Simulation summary

- Hg2GePbP4 (space group I-4): MACE-MPA-0 (machine-learned potential) E_f 0.16 eV atom⁻¹
- BaSrSn2Se4 (space group P2/m), Bi substituting for Sn (site 1 of 2), 1 in 8: r2SCAN meta-GGA (remark: doubtful: it includes the strain energy of another functional's geometry) energy of substitution 1.05 eV
- Li2GeSO2 (space group Cc): DFT (PBEsol) E_f -1.52 eV atom⁻¹
- MnAs2F12, neutral F vacancy (site 5 of 6) in a sheet, 45-atom cell: HISS calculated largest spacing between adjacent energy levels near the Fermi level 3.521 eV, calculated energy of the lowest unoccupied state relative to the highest occupied state 0.242 eV, net spin magnetic moment per cell 14 Bohr magnetons, largest local spin magnetic moment μ_spin 4.443 Bohr magnetons
- Co3IrNb2 (space group P63/mmc): r2SCAN meta-GGA D(E) averaged from about 0.4 eV below to about 0.4 eV above EF 1.242 states/eV per atom
- Zn8IrMg3 (space group P3m1), substitutional Mn on the Mg site (next to 4 Mg and 12 Zn), 1 of 9 replaced: r2SCAN meta-GGA lattice parameter a 5.020 Å, cell parameter along the c axis 8.119 Å, ⟨dNN⟩ (dopant site, 16-fold coordination) 2.961 Å, volume change per atom -1.212 %
- Sc2Al3Si2 (space group C2/m): r²SCAN+SOC calculated Eg 0.00 eV
- AuCaAs(11-20) surface (space group P63mc), slab thickness = 6.6 Å: PET-OMAD-S (machine-learned potential) surface formation energy 0.76 J/m2
- Pd4Pt2CoAl2 (space group Cm): DFT (PBEsol) E_f -0.54 eV atom⁻¹
- ordered BaMg2In0.5Ga1.5 (space group P-4m2), substitutional Ge on the In site, 1 of 4 replaced: HSE06 hybrid DFT D(E) averaged from about 0.4 eV below to about 0.4 eV above EF 0.520 states/eV per atom
- Al4Ga3CuCa2 (space group C222), substitutional In on the Ga site (5-fold site), 1 of 9 replaced: GAM D(E) averaged from about 0.4 eV below to about 0.4 eV above EF 0.318 states/eV per atom
- IrCo5V2Ti4 (space group Cm): DFT (PBEsol) E_f -0.36 eV atom⁻¹
- Sc10TaGe5 (space group C2/m), close pair: HSE06 hybrid DFT (remark: doubtful: it includes the strain energy of another functional's geometry) E(pair) − E(isolated defects) -0.380 eV
- chalcopyrite silver gallium telluride, substitutional Hf on the Ag site, 1 of 8 replaced: DFT (PBEsol) (remark: doubtful) net spin magnetic moment per cell 1.014 Bohr magnetons, largest local spin magnetic moment μ_spin 0.328 Bohr magnetons
- Zn2AgMg (space group I4/mmm), substitutional Al on the Zn site, 1 of 16 replaced: r2SCAN meta-GGA (remark: doubtful: the k-mesh, or the interpolation on it, may be too coarse) lattice parameter a 4.049 Å, cell parameter along the c axis 7.853 Å
- Ca2CdBi2 (space group Cmc21), (100) surface, 9.5 Å film: vdW-DF2 (remark: doubtful: it includes the strain energy of another functional's geometry) surface formation energy 0.61 J/m2